Calculated properties

Task: estimate the PBE+D3(BJ) result for a sheet of HfPtSSe3 [Cm] (2 layers) (remark: doubtful).
Answer: ionization potential 5.3 eV

Task: estimate the DFT (PBEsol) result for the (100) face of RuB2 (ruthenium diboride) [Pmmn, #59] (slab thickness = 5.7 Å).
Answer: work function 5.1 eV

Q: What does DFT (PBEsol) give for PbCdSnTe3 [P3m1, #156] (remark: without LO-TO splitting)?
A: The highest zone-center phonon is 130 cm-1.

Q: What does SevenNet-0 (machine-learned potential) give for a (110)-oriented Ba2AgSb surface [Fm-3m, #225] (slab thickness = 8.7 Å)?
A: The surface energy is 0.3 J/m2.

Task: estimate the DFT (PBEsol) result for vanadium on the Ta site in TaNbN2 [P-6m2, #187] (V doping level: 11.1%).
Answer: density of states within about 0.4 eV of the Fermi level 0.207 states/eV per atom

Task: estimate the SevenNet-0 (machine-learned potential) result for K2AgBi [Cmcm, #63].
Answer: shear modulus (Hill average) 5.49 GPa, Young's modulus (Hill average) 14.35 GPa and Poisson's ratio (Hill average) 0.307

Task: estimate the r2SCAN meta-GGA result for a neutral Mo vacancy in MoAlB MAB phase [Cmcm] (30-atom cell).
Answer: largest shift of a host atom 0.185 Å

Task: estimate the DFT (PBE) result for the (001) surface of beta-FeB [Pnma] (4.0 Å film).
Answer: density of states within about 0.2 eV of the Fermi level 0.390 states/eV per atom, spin polarisation near the Fermi level -37.42 % and largest spin moment on one atom 2.329 μB